InSc₂YN₄ (Pmmm, no. 47) was studied in GGA-PBEsol (remark: doubtful), where its static dielectric constant ε0 equals 159.